DFT results

amorphous InGaZnO4, O atom (bonded to 1 In, 1 Ga and 1 Zn at 1.89 to 2.12 Å), defect-free, quenched sample 1
functional: r2SCAN meta-GGA
remark: such values missed their lab check; a learned potential made the glass
C_Q (e²qQ/h) of ¹⁷O: -3.04 MHz
electric field gradient asymmetry parameter: 0.79